GaN, Sb atom occupying a Ga lattice site, q = +1, spin S = 1/2 by r2SCAN meta-GGA => Sb off-site displacement Δr 0.01 Å